[SCAN] IrRhP2S2 [P21] (remark: doubtful: it includes the strain energy of another functional's geometry): energy of mixing from IrPS and RhPS in the P213 structure = -0.891 meV/atom